DFT results

formula  symmetry  theory  result
Ca2Pd6Zn9  P6/mmm  DFT-r2SCAN  ε2 at 0.5 eV excluding the intraband (Drude) term 65; ε2 at 0.75 eV excluding the intraband (Drude) term 32; ε2 at 1 eV excluding the intraband (Drude) term 25; ε2 at 1.25 eV excluding the intraband (Drude) term 26; ε2 at 1.5 eV excluding the intraband (Drude) term 27; ε2 at 2 eV excluding the intraband (Drude) term 12
Ag3In  C2/m  DFT-r2SCAN  ε2 at 3 eV excluding the intraband (Drude) term 5.9; ε2 at 5 eV excluding the intraband (Drude) term 3.1
Ni2 Sc2 Ti1  Immm  DFT-r2SCAN  ε2 at 3 eV excluding the intraband (Drude) term 14; ε2 at 5 eV excluding the intraband (Drude) term 5.9
Al3 Ga1 Pt2 Sc2  Cm  DFT-r2SCAN  ε2 at 0.5 eV excluding the intraband (Drude) term 39; ε2 at 0.75 eV excluding the intraband (Drude) term 30; ε2 at 1 eV excluding the intraband (Drude) term 24; ε2 at 1.25 eV excluding the intraband (Drude) term 24; ε2 at 1.5 eV excluding the intraband (Drude) term 31; ε2 at 2 eV excluding the intraband (Drude) term 19
Ag1 Ge1 Se1 Te1  P4mm  r2SCAN+rVV10  ε2 at 0.5 eV excluding the intraband (Drude) term 16; ε2 at 0.75 eV excluding the intraband (Drude) term 24; ε2 at 1 eV excluding the intraband (Drude) term 14; ε2 at 1.25 eV excluding the intraband (Drude) term 8.4; ε2 at 1.5 eV excluding the intraband (Drude) term 4.4; ε2 at 2 eV excluding the intraband (Drude) term 6.3
Pt6 Ru1 Zn1  P4/mmm  DFT-r2SCAN  ε2 at 3 eV excluding the intraband (Drude) term 15; ε2 at 5 eV excluding the intraband (Drude) term 5.4
Al1 Ba1 Mg11  C2/m  DFT-r2SCAN  ε2 at 0.5 eV excluding the intraband (Drude) term 120; ε2 at 0.75 eV excluding the intraband (Drude) term 81; ε2 at 1 eV excluding the intraband (Drude) term 62; ε2 at 1.25 eV excluding the intraband (Drude) term 54; ε2 at 1.5 eV excluding the intraband (Drude) term 39; ε2 at 2 eV excluding the intraband (Drude) term 17
Mn5 Nb1 Ta4  P4/mmm  DFT-r2SCAN  ε2 at 0.5 eV excluding the intraband (Drude) term 2.1; ε2 at 0.75 eV excluding the intraband (Drude) term 1.7; ε2 at 1 eV excluding the intraband (Drude) term 6.1; ε2 at 1.25 eV excluding the intraband (Drude) term 20; ε2 at 1.5 eV excluding the intraband (Drude) term 28; ε2 at 2 eV excluding the intraband (Drude) term 37
C5 Ti6  C2/m  DFT-r2SCAN  ε2 at 0.5 eV excluding the intraband (Drude) term 25; ε2 at 0.75 eV excluding the intraband (Drude) term 25; ε2 at 1 eV excluding the intraband (Drude) term 22; ε2 at 1.25 eV excluding the intraband (Drude) term 16; ε2 at 1.5 eV excluding the intraband (Drude) term 16; ε2 at 2 eV excluding the intraband (Drude) term 19
C2 Cu1 Sc3  P6_3/mmc  DFT-r2SCAN  ε2 at 3 eV excluding the intraband (Drude) term 8.4; ε2 at 5 eV excluding the intraband (Drude) term 5.6
B2 Nb1 Ti1  Amm2  DFT-r2SCAN  ε2 at 3 eV excluding the intraband (Drude) term 16; ε2 at 5 eV excluding the intraband (Drude) term 11
Ba2 Cu1 Ge3  Fmmm  DFT-r2SCAN  ε2 at 3 eV excluding the intraband (Drude) term 12; ε2 at 5 eV excluding the intraband (Drude) term 7.1
Cs2 S2 Se3  C2/m  r2SCAN+rVV10  ε2 at 3 eV excluding the intraband (Drude) term 4.0; ε2 at 5 eV excluding the intraband (Drude) term 2.3
Ni3 Si5 Tm2  Ibam  DFT-r2SCAN  ε2 at 3 eV excluding the intraband (Drude) term 16; ε2 at 5 eV excluding the intraband (Drude) term 11
Ni3RhB2  C2/m  DFT-r2SCAN  ε2 at 3 eV excluding the intraband (Drude) term 15; ε2 at 5 eV excluding the intraband (Drude) term 9.6
As3 Ba2 Ta1  Cmcm  r2SCAN+rVV10  ε2 at 0.5 eV excluding the intraband (Drude) term 1.7; ε2 at 0.75 eV excluding the intraband (Drude) term 6.3; ε2 at 1 eV excluding the intraband (Drude) term 3.1; ε2 at 1.25 eV excluding the intraband (Drude) term 4.3; ε2 at 1.5 eV excluding the intraband (Drude) term 5.9; ε2 at 2 eV excluding the intraband (Drude) term 9.1
Co5 Fe2 Ni1  I4/mmm  DFT-r2SCAN  ε2 at 3 eV excluding the intraband (Drude) term 16; ε2 at 5 eV excluding the intraband (Drude) term 4.7
Co7 Ni9  Pm-3m  DFT-r2SCAN  ε2 at 3 eV excluding the intraband (Drude) term 11; ε2 at 5 eV excluding the intraband (Drude) term 4.9
Au5 Cu2 La4  P2/m  DFT-r2SCAN  ε2 at 3 eV excluding the intraband (Drude) term 8.9; ε2 at 5 eV excluding the intraband (Drude) term 6.5
Ge4 Pd3 Sr2 Zn1  P-4m2  DFT-r2SCAN  ε2 at 3 eV excluding the intraband (Drude) term 6.5; ε2 at 5 eV excluding the intraband (Drude) term 7.4
Nd2 Tl1  P6_3/mmc  DFT-r2SCAN  ε2 at 0.5 eV excluding the intraband (Drude) term 34; ε2 at 0.75 eV excluding the intraband (Drude) term 34; ε2 at 1 eV excluding the intraband (Drude) term 27; ε2 at 1.25 eV excluding the intraband (Drude) term 28; ε2 at 1.5 eV excluding the intraband (Drude) term 22; ε2 at 2 eV excluding the intraband (Drude) term 17
Ir1 La2 O2 P2 Ru1  P-4m2  DFT-r2SCAN  ε2 at 0.5 eV excluding the intraband (Drude) term 0.02; ε2 at 0.75 eV excluding the intraband (Drude) term 0.00; ε2 at 1 eV excluding the intraband (Drude) term 0.56; ε2 at 1.25 eV excluding the intraband (Drude) term 3.2; ε2 at 1.5 eV excluding the intraband (Drude) term 6.6; ε2 at 2 eV excluding the intraband (Drude) term 11
Er1 Os2 Si2  I4/mmm  DFT-r2SCAN  ε2 at 0.5 eV excluding the intraband (Drude) term 46; ε2 at 0.75 eV excluding the intraband (Drude) term 34; ε2 at 1 eV excluding the intraband (Drude) term 24; ε2 at 1.25 eV excluding the intraband (Drude) term 19; ε2 at 1.5 eV excluding the intraband (Drude) term 13; ε2 at 2 eV excluding the intraband (Drude) term 6.9
Au3 Ga6 La2  P-62m  DFT-r2SCAN  ε2 at 0.5 eV excluding the intraband (Drude) term 68; ε2 at 0.75 eV excluding the intraband (Drude) term 50; ε2 at 1 eV excluding the intraband (Drude) term 35; ε2 at 1.25 eV excluding the intraband (Drude) term 27; ε2 at 1.5 eV excluding the intraband (Drude) term 26; ε2 at 2 eV excluding the intraband (Drude) term 22
Ni1 Sr2 Zn1  R3m  r2SCAN+rVV10  ε2 at 0.5 eV excluding the intraband (Drude) term 65; ε2 at 0.75 eV excluding the intraband (Drude) term 31; ε2 at 1 eV excluding the intraband (Drude) term 16; ε2 at 1.25 eV excluding the intraband (Drude) term 17; ε2 at 1.5 eV excluding the intraband (Drude) term 15; ε2 at 2 eV excluding the intraband (Drude) term 10
CaPd2Sn  R-3m  DFT-r2SCAN  ε2 at 0.5 eV excluding the intraband (Drude) term 7.3; ε2 at 0.75 eV excluding the intraband (Drude) term 4.9; ε2 at 1 eV excluding the intraband (Drude) term 8.5; ε2 at 1.25 eV excluding the intraband (Drude) term 5.5; ε2 at 1.5 eV excluding the intraband (Drude) term 3.9; ε2 at 2 eV excluding the intraband (Drude) term 3.9
At1 Pb2 Sb1  R-3m  r2SCAN+rVV10  ε2 at 0.5 eV excluding the intraband (Drude) term 2.7; ε2 at 0.75 eV excluding the intraband (Drude) term 5.6; ε2 at 1 eV excluding the intraband (Drude) term 8.5; ε2 at 1.25 eV excluding the intraband (Drude) term 12; ε2 at 1.5 eV excluding the intraband (Drude) term 21; ε2 at 2 eV excluding the intraband (Drude) term 40
Ca3 Ga1 P1  Pnma  r2SCAN+rVV10  ε2 at 3 eV excluding the intraband (Drude) term 6.3; ε2 at 5 eV excluding the intraband (Drude) term 5.5
Au8 Ba1 Pd4  I4/mmm  DFT-r2SCAN  ε2 at 3 eV excluding the intraband (Drude) term 11; ε2 at 5 eV excluding the intraband (Drude) term 5.4
Ag2 Al2 Ca1 Mg1  P-3m1  DFT-r2SCAN  ε2 at 0.5 eV excluding the intraband (Drude) term 34; ε2 at 0.75 eV excluding the intraband (Drude) term 25; ε2 at 1 eV excluding the intraband (Drude) term 17; ε2 at 1.25 eV excluding the intraband (Drude) term 15; ε2 at 1.5 eV excluding the intraband (Drude) term 18; ε2 at 2 eV excluding the intraband (Drude) term 14
Pt6 U1 Y1  P4/mmm  DFT-r2SCAN  ε2 at 0.5 eV excluding the intraband (Drude) term 9.4; ε2 at 0.75 eV excluding the intraband (Drude) term 8.7; ε2 at 1 eV excluding the intraband (Drude) term 10; ε2 at 1.25 eV excluding the intraband (Drude) term 13; ε2 at 1.5 eV excluding the intraband (Drude) term 17; ε2 at 2 eV excluding the intraband (Drude) term 22
Y4Bi3Se  Cmmm  r2SCAN+rVV10  ε2 at 0.5 eV excluding the intraband (Drude) term 2.3; ε2 at 0.75 eV excluding the intraband (Drude) term 1.2; ε2 at 1 eV excluding the intraband (Drude) term 3.1; ε2 at 1.25 eV excluding the intraband (Drude) term 6.2; ε2 at 1.5 eV excluding the intraband (Drude) term 7.0; ε2 at 2 eV excluding the intraband (Drude) term 10